AcBr2F (R3m) was studied in Boltzmann equation in r2SCAN+rVV10, where its off-diagonal share of the lattice thermal conductivity at 300 K from r2SCAN Boltzmann transport equals 1.00 %, its κL,max/κL,min (r2SCAN+vdW, 300 K) equals 5.9, its worst-direction phonon thermal conductivity kph at 300 K (Boltzmann transport, r2SCAN) equals 0.79 W m-1 K-1, its r2SCAN+vdW average phonon linewidth-to-frequency ratio at 300 K equals 1.7 % and its isotropic average of the lattice thermal conductivity tensor at 300 K (Boltzmann transport, r2SCAN meta-GGA) equals 3.37 W m-1 K-1. LuO4Y (Cm) was studied in Boltzmann equation in r2SCAN, where its off-diagonal share of the lattice thermal conductivity at 300 K from r2SCAN Boltzmann transport equals 1.01 %, its highest-to-lowest directional ratio of lattice thermal conductivity κl at 300 K obtained by solving the BTE with r2SCAN force constants equals 1.43, its worst-direction phonon thermal conductivity kph at 300 K (Boltzmann transport, r2SCAN) equals 12.52 W m-1 K-1, its average frequency-normalised phonon linewidth at 300 K (Boltzmann transport, r2SCAN) equals 1.21 % and its κl,avg at T = 300 K (r²SCAN) equals 15.7 W m-1 K-1. Within Boltzmann equation in r2SCAN, Cd3GeHgTe6 (P21) is found to have an off-diagonal share of the lattice thermal conductivity at 300 K from r2SCAN Boltzmann transport of 8.42 %, a highest-to-lowest directional ratio of lattice thermal conductivity κl at 300 K obtained by solving the BTE with r2SCAN force constants of 1.11, a worst-direction phonon thermal conductivity kph at 300 K (Boltzmann transport, r2SCAN) of 0.97 W m-1 K-1, an average frequency-normalised phonon linewidth at 300 K (Boltzmann transport, r2SCAN) of 2.60 % and a κl,avg at T = 300 K (r²SCAN) of 1.02 W m-1 K-1. As6Pt4Sr (C2/c) was studied in Boltzmann equation in r2SCAN, where its off-diagonal share of the lattice thermal conductivity at 300 K from r2SCAN Boltzmann transport equals 1.30 %, its highest-to-lowest directional ratio of lattice thermal conductivity κl at 300 K obtained by solving the BTE with r2SCAN force constants equals 1.19, its worst-direction phonon thermal conductivity kph at 300 K (Boltzmann transport, r2SCAN) equals 8.45 W m-1 K-1, its average frequency-normalised phonon linewidth at 300 K (Boltzmann transport, r2SCAN) equals 0.44 % and its isotropic average of the lattice thermal conductivity tensor at 300 K (Boltzmann transport, r2SCAN meta-GGA) equals 9.18 W m-1 K-1.